{"compound": "VCo2NiSi5", "space_group": "Imm2", "system": "(100) surface, 3.7 Å film", "method": "r2SCAN", "E_vac − EF [eV]": 4.63}
{"compound": "BNTi2", "space_group": "Cmcm", "system": "(001) surface, slab thickness = 6.0 Å", "method": "r2SCAN", "E_vac − EF [eV]": 3.41}
{"compound": "PtRh2Ru", "space_group": "I4/mmm", "system": "(100) surface, slab thickness = 9.5 Å", "method": "HSE06", "E_vac − EF [eV]": 5.31}
{"compound": "AuBaSn", "system": "(100) slab, approximately 10 Å thick, indexed in the ordered unit cell, with Pb on the outermost Sn sites", "method": "HSE06", "E_vac − EF [eV]": 3.14}